First-principles data

TbNiGe2 (Cmcm) / revTPSS (remark: 4f moments left out) / net magnetic moment μ: 0.00 μB per atom
Ba2IrO5 (Pnma) / r²SCAN+rVV10 / net magnetic moment μ: 0.00 μB per atom
Bi16Ti15SnO56 (P-1) / r²SCAN / net magnetic moment μ: 0.00 μB per atom
RuAl$_6$Lu$_{17}$O$_{36}$ (P1) / r²SCAN (remark: the magnetic order is undecided) / net magnetic moment μ: 0.05 μB per atom
InMnCuSe$_3$ (Cm) / r²SCAN+rVV10 / net magnetic moment μ: 0.00 μB per atom
CeTeO$_5$ (C2/c) / r²SCAN / net magnetic moment μ: 0.00 μB per atom
Nb$_7$CrLi$_{24}$O$_{28}$ (P1) / r²SCAN (remark: the magnetic order is undecided) / net magnetic moment μ: 0.05 μB per atom
SnZn$_{56}$Mg$_7$O$_{64}$ (Cm) / r²SCAN / net magnetic moment μ: 0.00 μB per atom
Ag18ZnN6Se5O18 (P1) / r²SCAN (remark: the magnetic order is undecided) / net magnetic moment μ: 0.00 μB per atom
Sr5Bi3O12 (P-1) / r²SCAN / net magnetic moment μ: 0.00 μB per atom
PdTbGe (Pnma) / r²SCAN (remark: 4f moments left out) / net magnetic moment μ: 0.00 μB per atom
MgCuCsS$_2$ (I$\bar{4}$m2) / HSE / net magnetic moment μ: 0.00 μB per atom
VCu$_3$Te$_3$Se (R3m) / HSE / net magnetic moment μ: 0.00 μB per atom
luzonite-type In$_{0.75}$Ga$_{0.25}$As (P$\bar{4}$3m) / HSE / net magnetic moment μ: 0.00 μB per atom
ZnMg$_4$Ca (Pmma) / r²SCAN / net magnetic moment μ: 0.00 μB per atom
VNb$_4$S$_8$ (P6$_3$/mmc) / r²SCAN (remark: the magnetic order is undecided) / net magnetic moment μ: 0.14 μB per atom
Be$_3$BaO$_4$ (P$\bar{6}$2c) / r²SCAN / net magnetic moment μ: 0.00 μB per atom
Rb2CdSiSe4 (I-42m) / r²SCAN+rVV10 / net magnetic moment μ: 0.00 μB per atom
IrBaNaH$_6$ (F$\bar{4}$3m) / r²SCAN / net magnetic moment μ: 0.00 μB per atom
Bi$_8$Ge$_7$RuTe$_{20}$ (Cm) / r²SCAN+rVV10 / net magnetic moment μ: 0.00 μB per atom
Al$_{35}$GaAs$_{18}$P$_{18}$ (Pm) / r²SCANh / net magnetic moment μ: 0.00 μB per atom
roemerite (Fe$_3$(SO$_4$)$_4$·14H$_2$O) / r²SCAN+rVV10 (remark: the magnetic order is undecided) / net magnetic moment μ: 0.22 μB per atom
Y2Mg2Os (I4/mmm) / r²SCAN+rVV10 / net magnetic moment μ: 0.00 μB per atom
Sn$_{12}$Ag$_3$Hf$_{20}$Ge (P$\bar{3}$1m) / r²SCAN / net magnetic moment μ: 0.00 μB per atom